SnGe2SSe5 (space group Cm) by r2SCAN+D3(BJ) -> heat of formation -0.27 eV per atom
CaSnN2 (space group R-3m) by vdW-DF3-opt2 (remark: doubtful: it includes the strain energy of another functional's geometry) -> heat of formation -0.63 eV per atom
Cs3ScF6 (cesium hexafluoroscandate) (space group Fm-3m) by MS0 -> heat of formation -3.35 eV per atom
Cu2HgSnS4 (space group Pmn2_1) by N12 (remark: doubtful: it includes the strain energy of another functional's geometry) -> heat of formation -0.26 eV per atom